First-principles data

(001)-oriented polar orthorhombic HfO2 (space group Pca2_1) between short-circuited titanium-terminated TiN(111) electrodes (10 cation planes thick, rock-salt TiN strained to fit the film, abrupt single-domain model, polarization counted from cubic fluorite, at the interface that the polarization points toward) was studied in r²SCAN+rVV10 (remark: not checked against measurements), where its areal density of O(film)–Ti(electrode) contacts equals 12.7 per nm², its min. contact length (film O to electrode Ti) equals 1.98 Å, its mean contact distance d(O_film–Ti_electrode) equals 2.12 Å, its areal density of Hf(film)–Ti(electrode) contacts equals 28.0 per nm², its min. contact length (film Hf to electrode Ti) equals 2.84 Å and its mean contact distance d(Hf_film–Ti_electrode) equals 3.30 Å. (001)-oriented polar orthorhombic ZrO2 (space group Pca2_1) between short-circuited titanium-terminated TiN(111) electrodes (8 cation planes thick, rock-salt TiN strained to fit the film, abrupt single-domain model, polarization counted from cubic fluorite, with 1/2 O removed for each outermost cation at its top interface, polarized away from the top interface, at the interface that the polarization points toward) was studied in r²SCAN+rVV10 (remark: not checked against measurements; the film reconstructed here), where its areal density of O(film)–Ti(electrode) contacts equals 22.5 per nm², its min. contact length (film O to electrode Ti) equals 2.06 Å, its mean contact distance d(O_film–Ti_electrode) equals 2.16 Å, its areal density of Zr(film)–Ti(electrode) contacts equals 25.0 per nm², its min. contact length (film Zr to electrode Ti) equals 2.90 Å and its mean contact distance d(Zr_film–Ti_electrode) equals 3.32 Å.